Simulation summary

At the PBE0-D3(BJ)/SMD//B3LYP-D4 level, the cleavage by HF with H<sub>3</sub>PO<sub>4</sub> of the Si–N bond of Si(OSiH<sub>3</sub>)<sub>2</sub>(NH<sub>2</sub>)–NHSiH<sub>3</sub>, a silicon oxynitride cluster, in aqueous medium (3 further explicit waters, etchant at 1 mol/L, its parts already together, associative path) (remark: this method missed its lab check; in ωB97M-V/SMD it lies below a neighboring minimum, so is no barrier from that side) shows a Gibbs energy of the sixth transition state relative to the separated reactants (H transfer, 25 °C) of -38.9 kJ/mol.